Task: estimate the r²SCAN+rVV10 result for KBr2Cl (#11).
Answer: maximum zone-center phonon frequency (no LO–TO splitting) 249 cm⁻¹, frequency of the most intense Raman mode in the 150–450 cm⁻¹ range 249 cm⁻¹, Raman scattering efficiency of the strongest peak in the 150–450 cm⁻¹ range 67868.1 10⁻⁹ per cm and steradian, total Raman efficiency S_tot in the 150–450 cm⁻¹ window without LO lines 68151.6 10⁻⁹ per cm and steradian and area of the most intense Raman band in the 150–450 cm⁻¹ range as a percentage of the full-spectrum area 71 %